## AsN2F5 [No. 71]
rev-vdW-DF2 results
remark: doubtful
harmonic average of the effective mass of holes over crystal directions: 4.742 m_e

## KSbF6 [R-3]
PBEsol results
remark: doubtful
harmonic average of the effective mass of holes over crystal directions: 7.888 m_e

## Sc2BaS4O12 [No. 2]
r2SCAN results
harmonic average of the effective mass of holes over crystal directions: 1.759 m_e

## ScGaMgO4 [R3m]
LDA results
harmonic average of the effective mass of holes over crystal directions: 1.411 m_e

## ordered Mg0.5Cd0.5S [No. 156]
GLLB-SC results
harmonic average of the effective mass of holes over crystal directions: 0.637 m_e

## Zn5HgTe6 [P1]
AK13 results
remark: doubtful
harmonic average of the effective mass of holes over crystal directions: 0.405 m_e

## langasite-type SnGa5La3O14, biaxial ε∥ = -2%, (0001) plane
r2SCAN results
remark: doubtful
harmonic average of the effective mass of holes over crystal directions: 3.312 m_e

## 1T-Lu2CCl2 [No. 164]
r2SCAN+D3(BJ) results
harmonic average of the effective mass of holes over crystal directions: 1.016 m_e
GH: 25.01 GPa
E_VRH: 63.63 GPa
single-crystal elastic constant C11: 157.8 GPa
single-crystal elastic constant C12: 34.02 GPa

## V3Ta3N10 [No. 38], biaxial ε∥ = +0.5%, (001) plane
PBEsol results
harmonic average of the effective mass of holes over crystal directions: 0.397 m_e
energy difference ΔE with respect to the unstrained lattice: 0.547 meV/atom
average in-plane stress (tensile positive): 1.695 GPa

## K2HfClBr5 [I4mm]
PBEsol results
remark: doubtful
harmonic average of the effective mass of holes over crystal directions: 1.002 m_e

## h-BN [P63/mmc], -3.6% uniaxial strain along [1-100]
rev-vdW-DF2 results
remark: doubtful
harmonic average of the effective mass of holes over crystal directions: 1.335 m_e

## Mo3SSe5 [No. 8], biaxial ε∥ = -0.75%, (001) plane
GFN1-xTB (tight binding) results
harmonic average of the effective mass of holes over crystal directions: 1.603 m_e

## ordered K0.25Rb0.75LiTe [No. 107], biaxial ε∥ = -1%, (001) plane
HISS results
remark: doubtful
harmonic average of the effective mass of holes over crystal directions: 0.777 m_e

## Li2TeI6 [R-3]
rVV10 results
harmonic average of the effective mass of holes over crystal directions: 1.675 m_e
GH: 9.21 GPa
E_VRH: 23.48 GPa
single-crystal elastic constant C11: 35.21 GPa
single-crystal elastic constant C12: 10.91 GPa

## MoCs3O3H3 [No. 146], uniaxial strain ∥ [1-100]: +2%
WC results
remark: doubtful
harmonic average of the effective mass of holes over crystal directions: 9.181 m_e

## H8N2ClF [F-43m], at 5 GPa
PBEsol results
harmonic average of the effective mass of holes over crystal directions: 1.397 m_e